{"compound": "hydroxylated monoclinic HfO2(-111), with 2.3 terminal OH and 2.3 bridging OH per nm²", "system": "band of the O-H stretch of hydrogen-bonded OH bonded to two Hf (one mode per cell) at the reacting site before the step OH* + MeSO3H → O3SMe* + H2O, 1.3 nm² cell", "method": "rev-vdW-DF2", "mean length of the stretching bonds [Å]": 1.012}
{"compound": "β-Si3N4(0001) with surface densities of 6.0 nm⁻² for OH and 6.0 nm⁻² for NH", "system": "band of the Si-O stretch of OH bonded to Si (one mode per cell) at the reacting site after the step O-H* + SiMe3(NMe2) → O-SiMe3* + HNMe2, 1.5 nm² supercell", "method": "PBEsol", "remark": "the product may have lower forms", "mean length of the stretching bonds [Å]": 1.640}
{"compound": "amorphous SiO2 with 4.1 Si-CH3 per nm²", "system": "band of the symmetric Si-C stretch of CH3 bonded to Si (one mode per cell), 1.5 nm² supercell", "method": "r2SCAN+rVV10", "remark": "one small patch, and a learned potential made the glass", "mean length of the stretching bonds [Å]": 1.845, "Cartesian force constant between the bond's two atoms (along the bond) [eV/Å²]": 16.2}
{"compound": "OH-terminated amorphous InGaZnO4 (6.9 OH nm⁻²)", "system": "band of the O-H stretch of hydrogen-bonded OH bonded to Ga and In (the lower in wavenumber of 2 such; one mode per cell) at the reacting site after the step O-H* + MoO2Cl2 → O-MoO2Cl* + HCl, 1.2 nm² supercell", "method": "r2SCAN+rVV10", "remark": "one small patch, and a learned potential made the glass; the product may have lower forms", "mean length of the stretching bonds [Å]": 0.987, "Cartesian force constant between the bond's two atoms (along the bond) [eV/Å²]": 38.0, "hydrogen-bond length from H to O [Å]": 1.75}